Q: What does DFT (r2SCAN) give for Mn6FeCo (No. 123)?
A: The bulk modulus K is 112 GPa.